Computed values

## Sc₃RuIr₂In₃ in P-62m
r²SCAN results
remark: doubtful
electronic density of states near the Fermi level (within about 0.2 eV): 0.795 states/eV per atom

## Ti₅Rh in C2/m
r²SCAN results
electronic density of states near the Fermi level (within about 0.2 eV): 1.333 states/eV per atom

## HfTaMoS6 in R3
rVV10 results
electronic density of states near the Fermi level (within about 0.2 eV): 0.455 states/eV per atom
spin polarization near the Fermi level: 17.82 %
largest local spin magnetic moment μ_spin: 1.507 Bohr magnetons

## TaNbWMo in F-43m, uniaxial strain ∥ [001]: +1.5%
MS2 results
electronic density of states near the Fermi level (within about 0.2 eV): 0.622 states/eV per atom
average band velocity magnitude at E_F: 7.555 10⁵ m/s
energy difference ΔE with respect to the unstrained lattice: 2.922 meV/atom
uniaxial stress σ (positive in tension): 3.931 GPa

## HfZrCdC in Amm2, +3.38% shear deformation between [100] and [010]
vdW-DF-cx results
electronic density of states near the Fermi level (within about 0.2 eV): 0.373 states/eV per atom

## Hf₂CoCu₃Al₂ in P3m1, uniaxial strain ∥ [11-20]: -1.6%
GAM results
electronic density of states near the Fermi level (within about 0.2 eV): 0.571 states/eV per atom
energy difference ΔE with respect to the unstrained lattice: 2.343 meV/atom
uniaxial stress σ (positive in tension): -2.995 GPa

## Ag₆CdIn in P4/mmm
OFR2 results
electronic density of states near the Fermi level (within about 0.2 eV): 0.292 states/eV per atom

## NbRu2RhAl2 in P4mm
HSE06 results
electronic density of states near the Fermi level (within about 0.2 eV): 0.266 states/eV per atom

## MgLa2CoC in P4/mmm, at 8 GPa
r²SCAN results
electronic density of states near the Fermi level (within about 0.2 eV): 0.653 states/eV per atom

## Sr₂MgPd₄Sb₃ in P-4m2
AM05 results
electronic density of states near the Fermi level (within about 0.2 eV): 0.411 states/eV per atom

## CaIn2Pb in P4/mmm
sX-LDA results
electronic density of states near the Fermi level (within about 0.2 eV): 0.408 states/eV per atom
average band velocity magnitude at E_F: 7.969 10⁵ m/s

## NiRu₆Al in P4/mmm
HSE06 results
electronic density of states near the Fermi level (within about 0.2 eV): 0.860 states/eV per atom

## La2InTe in Pmmm
r2SCAN+D3(BJ) results
electronic density of states near the Fermi level (within about 0.2 eV): 0.735 states/eV per atom
average band velocity magnitude at E_F: 3.502 10⁵ m/s

## Rh5InAl4 in P4/mmm
r2SCAN-L results
electronic density of states near the Fermi level (within about 0.2 eV): 0.280 states/eV per atom

## Cu3Ag3Sn2In2 in Pm
r²SCAN results
electronic density of states near the Fermi level (within about 0.2 eV): 0.327 states/eV per atom

## Th₂NiSnN₂As₂ in P-4m2
LDA results
electronic density of states near the Fermi level (within about 0.2 eV): 0.250 states/eV per atom

## Mo₂IrAg₂Pt₃ in Pmm2
PBEsol results
electronic density of states near the Fermi level (within about 0.2 eV): 0.926 states/eV per atom

## Mn2W7 in P-3m1
r²SCAN results
electronic density of states near the Fermi level (within about 0.2 eV): 0.782 states/eV per atom
spin polarization near the Fermi level: 50.56 %
largest local spin magnetic moment μ_spin: 2.916 Bohr magnetons

## Al₃NiRu in P3m1
rSCAN results
electronic density of states near the Fermi level (within about 0.2 eV): 0.597 states/eV per atom

## RbKSc2P2O in I4mm, on the lattice of RbKSc2As2O
PBEsol results
electronic density of states near the Fermi level (within about 0.2 eV): 0.195 states/eV per atom

## NbS₂ in P-6m2
r2SCAN+D3(BJ) results
electronic density of states near the Fermi level (within about 0.2 eV): 0.875 states/eV per atom
average band velocity magnitude at E_F: 2.357 10⁵ m/s

## HfWTi₃C₅ in R3m, at a pressure of 4 GPa
vdW-DF2 results
electronic density of states near the Fermi level (within about 0.2 eV): 0.262 states/eV per atom

## Al₅As₂Sb₃ in R-3m, uniaxial strain ∥ [0001]: -1%
PBEsol results
electronic density of states near the Fermi level (within about 0.2 eV): 0.389 states/eV per atom
energy difference ΔE with respect to the unstrained lattice: 0.533 meV/atom
uniaxial stress σ (positive in tension): -0.762 GPa

## EuPtGe3 in I4mm
r²SCAN results
electronic density of states near the Fermi level (within about 0.2 eV): 0.569 states/eV per atom
spin polarization near the Fermi level: 46.45 %
largest local spin magnetic moment μ_spin: 6.469 Bohr magnetons

## CaIr2In2 in I4/mmm
HSE06 results
electronic density of states near the Fermi level (within about 0.2 eV): 0.306 states/eV per atom

## NiCo₄Ge₂ in R-3m, +1.5% equibiaxial strain in (0001), other strain components zero
PBEsol results
electronic density of states near the Fermi level (within about 0.2 eV): 1.046 states/eV per atom
spin polarization near the Fermi level: -34.01 %
largest local spin magnetic moment μ_spin: 0.629 Bohr magnetons
energy difference ΔE with respect to the unstrained lattice: 7.899 meV/atom
average in-plane stress (tensile positive): 6.958 GPa

## Ag₃In₂Sn₂ in I4mm
PBEsol results
electronic density of states near the Fermi level (within about 0.2 eV): 0.315 states/eV per atom

## NbMoSi3C5 in R3m
PBEsol results
electronic density of states near the Fermi level (within about 0.2 eV): 0.411 states/eV per atom

## Ti₂Mn₂Pd₂AlGe in P-4m2
PBEsol results
electronic density of states near the Fermi level (within about 0.2 eV): 0.697 states/eV per atom

## 1T-PdSe₂
r2SCAN-L results
electronic density of states near the Fermi level (within about 0.2 eV): 0.400 states/eV per atom
average band velocity magnitude at E_F: 4.631 10⁵ m/s

## Ag2Se3 in Immm
MGGAC results
electronic density of states near the Fermi level (within about 0.2 eV): 0.245 states/eV per atom

## Pd₅Cu in P4/mmm
EV93 results
electronic density of states near the Fermi level (within about 0.2 eV): 1.725 states/eV per atom